Al1 Ga1 N10 Sc6 Y2 (space group C2)
functional: HSE06 hybrid DFT
computed electronic band gap: 1.42 eV